Calculated properties

a-SiO₂ surface at a coverage of 4.1 OH/nm², band of the Si-O stretch of OH bonded to Si (mixed with the motion of the slab's own bonds; one mode per cell) at the reacting site before the step O-H* + SiMe3(OEt) → O-SiMe3* + EtOH, simulation cell of 1.5 nm² by r2SCAN+rVV10 (remark: one small patch, and a learned potential made the glass; less sure, as it couples to atoms that were held) => share of the named motion in the band 76 %